{"formula": "CsBH4 (caesium borohydride)", "sg": "F-43m", "case": "(110) facet, 12.8-Å-thick slab", "xc": "r²SCAN+rVV10", "electron affinity [eV]": 0.8}
{"formula": "Cl1 H1 Li2 O1", "sg": "P4mm", "case": "2D form, number of layers: 2", "xc": "LDA", "remark": "doubtful", "electron affinity [eV]": 8.7}
{"formula": "CdI2-type cobalt bromide", "case": "2D form, number of layers: 2", "xc": "HSE06", "electron affinity [eV]": 4.0}
{"formula": "Al2 Se5", "sg": "C2/m", "case": "2D form, 1 monolayer", "xc": "TASK", "electron affinity [eV]": 3.5}
{"formula": "Cl1 Sc1 Se1", "sg": "Pmmn", "case": "2D form, number of layers: 2", "xc": "HISS", "electron affinity [eV]": 4.1}
{"formula": "Mg1 S2", "sg": "R-3m", "case": "(11-20) facet, 3.9-Å-thick slab", "xc": "PBEsol", "electron affinity [eV]": 3.9}
{"formula": "Ruddlesden-Popper Sr3Fe2O6", "case": "(101) facet, 7.5-Å-thick slab", "xc": "HSE06", "remark": "not the ground state; doubtful: this k-mesh is coarse for a metal", "electron affinity [eV]": 2.5}
{"formula": "Li1 Na1 O4 Se1", "sg": "I-4", "case": "(100) facet, 7.9-Å-thick slab", "xc": "TASK", "electron affinity [eV]": 1.8}
{"formula": "La2 Mg1 P2", "sg": "P4/mbm", "case": "(101) facet, 10.6-Å-thick slab", "xc": "r²SCAN+SOC", "electron affinity [eV]": 3.0}
{"formula": "Br2 H1 Tl1", "case": "(100) surface slab, approximately 7 Å thick, indexed in the ordered unit cell, with I on the outermost Br sites", "xc": "HISS+SOC", "electron affinity [eV]": 3.2}
{"formula": "In3 S6 Sb1", "sg": "P2_1/m", "case": "(010) facet, 3.8-Å-thick slab", "xc": "r²SCAN", "electron affinity [eV]": 4.1}
{"formula": "Zr4S7Se", "sg": "Cm", "case": "sheet, 2 layers", "xc": "HSE06+D3", "electron affinity [eV]": 5.1}
{"formula": "Pb5 Se2 Te3", "sg": "I4/mmm", "case": "(100) facet, 8.9-Å-thick slab", "xc": "LDA", "electron affinity [eV]": 4.3}
{"formula": "As1 P1 Sr2 Zn1", "sg": "Cmc2_1", "case": "(110) facet, 16.3-Å-thick slab", "xc": "MVS", "electron affinity [eV]": 1.4}
{"formula": "CuInTe2 (copper indium telluride)", "sg": "Pmn2_1", "case": "(100) facet, 4.4-Å-thick slab", "xc": "r²SCAN", "electron affinity [eV]": 3.9}
{"formula": "γ-tellurium dioxide", "case": "(100) facet, 8.6-Å-thick slab", "xc": "SG4", "electron affinity [eV]": 3.9}